Computed values

Ca-Si codoped zincblende GaN with 8.33% and 8.33% of the cations replaced, respectively, stress-free, one quasi-random Ga40Ca4Si4N48 cell
functional: DFT-PBEsol
remark: not checked against measurements
a-axis lattice constant: 4.527 Å

regular Si atom (as a self-trapping site) near the interface of HfO2/SiO2 on Si(001), 0.9 Å into the amorphous SiO2 from interface 3, the second interface of SiO2 with HfO2, at a site bonded to 4 O
functional: DFT-HSE06
remark: one site in one model
total spin magnetisation in charge state 0: 0.00 Bohr magnetons

the reaction SiH3I* → SiH3* + I* on Cu(111)
functional: optB88-vdW//rev-vdW-DF2
remark: not checked against measurements
surface reaction energy ΔE, each adsorbate in its own cell: -1.01 eV

unsupported 6-cation-layer Hf0.5Zr0.5O2 (001) slab cleaved from the monoclinic P21/c phase, Hf and Zr in alternate planes, with 2 HF taken up on each face per 27 Å² cell
functional: LDA on r2SCAN+rVV10 geometries
remark: not checked against measurements
surface energy (mean of both faces, relative to the crystal and free HF at 0 K): -0.87 J/m^2
energy measured from the monoclinic (P21/c) bulk and a reservoir of free HF at 0 K: -241.6 meV per cation
parent-crystal ΔE vs. bulk monoclinic (P21/c): 0.3 meV per cation
energy of adsorption on the initially bare film, per HF (negative when energetically favoured): -2.308 eV

4H-carborundum, H interstitial adjacent to an O interstitial, 4H polytype, charge +1, on the C site with 4 Si at 1.88 to 1.90 Å, atom: O with 1 C at 1.42 Å and 2 Si at 1.75 Å, part of the defect
functional: HSE06 ΔSCF on r2SCAN geometries
remark: such values missed their lab check
ΔE_B(O 1s) relative to O_C (q = +2): -0.15 eV

N on O's site in amorphous In-Ga-Zn oxide (In:Ga:Zn = 2:1:1), at an O site originally bonded to In at 2.02 Å, In at 2.06 Å, In at 2.12 Å
functional: DFT-HSE06
remark: a learned potential made the glass; not checked against measurements, and a related check on crystals missed; one site in one model
ΔE_rxn of O vacancy filling (½N2 reference, charge 0 → -1, E_F = E_C, negative when favored): 1.70 eV
ΔE_rxn of O vacancy filling (½N2 reference, charge +2 → -1, E_F = E_C, negative when favored): 1.18 eV

a-Al2O3 slab with 7.2 surface OH per nm², HfCl4 adsorbed on a full inhibitor layer of (dimethylamino)trimethylsilane (bound by SiMe3(NMe2) + H* → SiC3H9* + C2H7N; 2.7 per nm²), 1.11 nm² cell
functional: r2SCAN+rVV10
remark: one patch of a glass that a learned potential made; the slab has a lower form
shortest Hf–O distance between the molecule and the surface (Hf in the molecule, O in the surface): 2.14 Å
shortest Cl–Al distance between the molecule and the surface (Cl in the molecule, Al in the surface): 2.33 Å
Hf height of the precursor above the pristine layer's top heavy atom: -1.5 Å
net Bader charge of the adsorbed molecule: -0.13 e

polar orthorhombic HfO2 (space group 29) with a cation-site Sn fraction of 12.5%, stress-free, one quasi-random Hf28Sn4O64 cell, uniform polarization reversal with oxygen crossing the cation planes, through Pbcm
functional: DFT-r2SCAN
remark: the same calculation in r2SCAN+rVV10 missed its lab check; real films switch at far lower fields
intrinsic E_c from the steepest slope of the path (forward): 17.3 MV/cm
E_c,int from the path's maximum slope, backward direction: 17.4 MV/cm

the gas-phase dissociation Si(O)MeF → SiOF + CH3
functional: r2SCAN-D4//ωB97X-D3(BJ)
remark: not checked against measurements
dissociation energy at 0 K: 3.49 eV

the gas-phase dissociative ionization e⁻ + BMe2Cl → BMeCl + CH3⁺ + 2 e⁻
functional: ωB97M-V//ωB97X-D3(BJ)
remark: not checked against measurements
0 K thermochemical threshold energy: 14.29 eV

dissociation of gaseous NClBr2⁺ into NClBr and Br⁺
functional: ωB97M-V//ωB97X-D3(BJ)
remark: not checked against measurements
ΔE_diss(0 K): 3.60 eV

gas-phase ion-pair formation e⁻ + Hf(MeCp)2Me → Hf(MeCp)Me⁺ + MeCp⁻ + e⁻
functional: PBE0-D3(BJ)//ωB97X-D3(BJ)
remark: not checked against measurements
0 K thermochemical threshold energy: 8.90 eV

AlMe3 adsorbed on bare amorphous InGaZnO4, coverage 0.86 per nm², intact
functional: RPBE-D3//r2SCAN+rVV10
remark: not checked against measurements; one small patch, and a learned potential made the glass; counts from the monomer, though the vapour can be largely dimers; at best metastable, as a reacted form is lower in r2SCAN+rVV10
E_slab+ads − E_slab − E_ads,free: -1.92 eV

bare (110) face of molybdenum, reaction SiH2(NEt2)2 → SiH(NEt2)2* + H* (SiH2(NEt2)2 = bis(diethylamino)silane), 1.12 nm² cell, gas at 10 Pa
functional: transition-state theory on optB88-vdW//r2SCAN+rVV10
remark: r2SCAN+rVV10 missed its lab check on sticking probabilities; an upper limit; no saddle was found
log10 of the reaction probability per surface collision at 250 °C: 0.0

solid Cu2(iPr-guan)2, molecular crystal, space group C2221, 2 formula units per primitive cell
functional: r2SCAN+rVV10//rev-vdW-DF2
remark: the same calculation in rev-vdW-DF2 missed its lab check on differences between like compounds; melting and decomposition are ignored
log₁₀(P_sat/Pa) at 25 °C: -5.7
log₁₀(P_sat/Pa) at 100 °C: -1.1
log₁₀(P_sat/Pa) at 150 °C: 1.1
log₁₀(P_sat/Pa) at 200 °C: 2.8
equilibrium sublimation temperature at p = 1 Torr: 452 K

NiH(tmeda)Cl adsorbed on Al/Ni-terminated NiAl(110), tmeda: tetramethylethylenediamine
functional: optB88-vdW//rev-vdW-DF2
remark: the same calculation in rev-vdW-DF2 missed its lab check
formation energy referenced to solid Ni and gas-phase CH4, NH3, HCl and H2: 2.89 eV